r2SCAN gives ordered Cd₀.₂₅Hg₀.₇₅Te (Pmn2₁) (-2.25% (001) biaxial strain) a lattice constant a of 9.078 Å, a lattice constant b of 7.852 Å, a lattice constant c of 7.755 Å, a density of 7.357 g/cm³, a mean distance to the nearest neighbour of 2.817 Å and a shortest distance from Te to its first shell of neighbours of 2.812 Å.